Calculated properties

HfZrN (space group Pmn21), neutral Hf-on-Zr antisite, 24-atom cell by DFT-r2SCAN → avg. 1NN radial relaxation around the defect (+ outward, − inward) -0.026 angstrom, maximum atomic displacement in the host lattice 0.027 angstrom
WMoSSe3 (space group P3m1), neutral W vacancy, 24-atom cell by r²SCAN+D3(BJ) → avg. 1NN radial relaxation around the defect (+ outward, − inward) -0.016 angstrom, maximum atomic displacement in the host lattice 0.097 angstrom
trigonal RuIr2Si6 (space group #164), neutral V_{Si} (next to 1 Ir, 3 Ru and 6 Si), 36-atom cell by DFT-r2SCAN → avg. 1NN radial relaxation around the defect (+ outward, − inward) -0.024 angstrom, maximum atomic displacement in the host lattice 0.233 angstrom
monoclinic Pb2Sn4Se3Te3 (space group #10), neutral Se_{Pb} (next to 4 Se and 2 Te), 24-atom cell by DFT-PBEsol → avg. 1NN radial relaxation around the defect (+ outward, − inward) -0.008 angstrom, maximum atomic displacement in the host lattice 0.346 angstrom
Cd5S2Se2Te (space group I-4m2), neutral Se vacancy, 30-atom cell by DFT-PBEsol → avg. 1NN radial relaxation around the defect (+ outward, − inward) -0.360 angstrom, maximum atomic displacement in the host lattice 0.799 angstrom
MoWS4 (space group P-6m2), neutral W-on-Mo antisite, under +1.6% of biaxial strain in the (0001) plane, 24-atom cell by rev-vdW-DF2 → avg. 1NN radial relaxation around the defect (+ outward, − inward) -0.001 angstrom, maximum atomic displacement in the host lattice 0.006 angstrom
In4GaSc3N8 (space group P3m1), neutral N vacancy (site 7 of 8), 48-atom cell by DFT-r2SCAN → avg. 1NN radial relaxation around the defect (+ outward, − inward) 0.084 angstrom, maximum atomic displacement in the host lattice 0.194 angstrom
chalcopyrite copper indium diselenide, neutral In_{Cu}, 32-atom cell by DFT-PBE → avg. 1NN radial relaxation around the defect (+ outward, − inward) 0.246 angstrom, maximum atomic displacement in the host lattice 0.249 angstrom